Ir(MeCp)(chd) adsorbed on Ir(111), chd: 1,3-cyclohexadiene; optB88-vdW//rev-vdW-DF2 (remark: the same calculation in rev-vdW-DF2 missed its lab check); binding energy to the surface (negative if bound) -1.26 eV; formation energy, ΔE_form, using solid Ir, CH4 gas and H2 gas as references 12.32 eV
Hf(OMe)4 adsorbed on hydroxylated monoclinic HfO2(-111), with 2.3 terminal OH and 2.3 bridging OH per nm², coverage 0.76 × 10¹⁴ cm⁻², molecular state; r2SCAN+rVV10 (remark: not checked against measurements; counts from the monomer, though the vapour can be largely dimers; a bond of the surface opens); ΔE_ads (negative means binding) -4.29 eV